First-principles data

| Formula | Symmetry | Method | C_abs/V of a small sphere in water (400–700 nm) [μm²/μm³] | C_abs/V of a small sphere in water (700–1350 nm) [μm²/μm³] |
|---|---|---|---|---|
| LiNiZnGa | F4̄3m | r2SCAN meta-GGA | 20 | 4.9 |
| La₂Mg₅ | Ibam | r2SCAN meta-GGA | 22 | 5.5 |
| Ir₂AuIn₄ | R3̄m | r2SCAN meta-GGA | 17 | 5.6 |
| La₄Se₃S | Cmmm | r2SCAN+rVV10 | 38 | 14 |
| Mn₃Co₄Ge | I4/mmm | r2SCAN meta-GGA | 7.7 | 7.6 |
| La8RuGa2 | C2/m | r2SCAN meta-GGA | 12 | 3.9 |
| Pd7Te | Fm-3m | r2SCAN meta-GGA | 16 | 3.3 |
| BaSrZnGa | R3m | r2SCAN+rVV10 | 39 | 6.7 |